Calculated properties

We ran PBEsol on rescaled r²SCAN geometries on an interstitial sulfur atom in titanium nitride Ti2N (P4_2/mnm) (S takes a site of N and pushes that atom out, under 1 bar of S2, if no compound forms) (remark: not checked against measurements; the lowest interstitial has a host atom off its site, which may take a high barrier to reach; in the undisturbed crystal it would dissolve less, bind to vacancies more strongly and perhaps move faster; beyond the dilute limit, so only a formal value) and found that its log₁₀ solubility of S (S/host atomic ratio) at 100 °C is 8.3, its log₁₀ solubility of S (S/host atomic ratio) at 400 °C is 2.4 and its log₁₀ solubility of S (S/host atomic ratio) at 800 °C is -0.3. When an interstitial sulfur atom in NbAl3 intermetallic (I4/mmm) (under 1 bar each of H2S and H2, if no compound forms) is calculated with RPBE on rescaled r²SCAN geometries (remark: not checked against measurements), the log₁₀ solubility of S (S/host atomic ratio) at 100 °C is -56.0, the log₁₀ solubility of S (S/host atomic ratio) at 400 °C is -32.4 and the log₁₀ solubility of S (S/host atomic ratio) at 800 °C is -21.3. When interstitial S in TiAlN2 (I41/amd) (S takes a site of N and pushes that atom out, under 1 bar each of H2S and H2, if no compound forms) is calculated with RPBE on rescaled r²SCAN geometries (remark: not checked against measurements; the small cell strains the interstitial, raising its energy), the log₁₀ solubility of S (S/host atomic ratio) at 100 °C is -85.1, the log₁₀ solubility of S (S/host atomic ratio) at 400 °C is -48.4 and the log₁₀ solubility of S (S/host atomic ratio) at 800 °C is -31.3. We ran r2SCAN on interstitial S in WSi2 (I4/mmm) (under 1 bar of S2, if no compound forms) (remark: not checked against measurements) and found that its log₁₀ solubility of S (S/host atomic ratio) at 100 °C is -94.7, its log₁₀ solubility of S (S/host atomic ratio) at 400 °C is -54.9 and its log₁₀ solubility of S (S/host atomic ratio) at 800 °C is -36.3.